First-principles data

Compound  Symmetry  Case  Method  Remark  Result
trigonal Ir7Ni2  P-31m  -  MACE-MPA-0 (machine-learned potential)  without LO-TO splitting  highest optical phonon frequency at Γ 196 cm^-1
Pb3CdS3Se  R3m  -  r²SCAN  -  D_calc 7.370 g cm⁻³; average nearest-neighbor distance 2.918 Å; a 4.165 Å; cell length c 40.90 Å; mean distance between the cadmium site and the 6 closest atoms 2.801 Å
trigonal ordered Ga0.5Al0.5P0.5Sb0.5  P3m1  -  PET-MAD-S 1.6 (machine-learned potential)  -  bulk modulus K 60 GPa
tetragonal Au5Pd  P4/mmm  -  GGA-PBEsol  -  calculated band gap 0.00 eV
InI3  -  2D slab  HSEsol  -  EA 4.30 eV
tetragonal Gd3ZrO  P-4m2  -  r²SCAN  -  calculated band gap 0.00 eV
monoclinic W2TiS5Te  Cm  biaxially strained by -0.5% in the (001) plane  PET-OMat-S+D3(BJ) (machine-learned potential)  -  mean atomic volume 18.9 A^3/atom
trigonal In2B2Sb3As  P3m1  -  rev-vdW-DF2  -  enthalpy of formation 0.37 eV per atom
Mg2PbZnTe4  Cm  -  GGA-PBEsol  -  CBM effective mass 0.33 m_e
orthorhombic VCoGe  Pnma  -2.4% (001) biaxial strain, out-of-plane dimension fixed  r²SCAN  doubtful: the average over energy may be far from the value at the Fermi level itself, and can even change the other way  density of electronic states g(E) within roughly 0.4 eV on either side of the Fermi level 0.721 states/eV per atom
monoclinic NbAl6  C2/m  +0.8% axial strain in the [001] direction  PBEsol+DMFT  -  maximum long-time d-shell magnetic moment in the paramagnetic phase 0.091 μ_B; maximum short-time (τ = 0) d-shell moment 1.736 μ_B; quasiparticle mass enhancement 1.038
BaLa2CdS5  I4/mcm  -  PET-OMat-S (machine-learned potential)  -  enthalpy of formation -1.79 eV per atom